We ran r2SCAN+rVV10 on LiTlCl4 (10-1) (P21/c, No. 14) and found that its surface energy is 0.2 J/m2.
We ran r2SCAN+rVV10 on Zr2N2Se (10-12) (P63/mmc, No. 194) and found that its surface energy is 1.8 J/m2.
When NaSnN (10-10) (P63mc, No. 186) is calculated with r2SCAN+rVV10, the surface energy is 1.0 J/m2.
We ran r2SCAN+rVV10 on half-Heusler TiRhSb (110) and found that its surface energy is 1.9 J/m2.
We ran r2SCAN+rVV10 on cubic InN (111) and found that its surface energy is 2.4 J/m2.
When SrPd3S4 (211) (Pm-3n, No. 223) is calculated with r2SCAN+rVV10, the surface energy is 0.9 J/m2.
We ran DFT-r2SCAN on LiSr2CuO4 (101) (I4/mmm, No. 139) and found that its surface energy is 0.9 J/m2.
When BaPt (10-11) (P63/mmc, No. 194) is calculated with DFT-r2SCAN, the surface energy is 0.8 J/m2.
When TlScTe2 (0001) (P-3m1, No. 164) (a different cut) is calculated with r2SCAN+rVV10, the surface energy is 0.6 J/m2.
We ran DFT-r2SCAN on the (001) surface of ZrAlSi (I41/amd) and found that its surface energy is 1.2 J/m2.
When YAl2Ge2 (0001) (P-3m1, No. 164) is calculated with DFT-PBE, the surface energy is 0.8 J/m2.
We ran DFT-r2SCAN on Ni2ZrSn (110) (Fm-3m, No. 225) (ISPIN = 1) and found that its surface energy is 1.6 J/m2.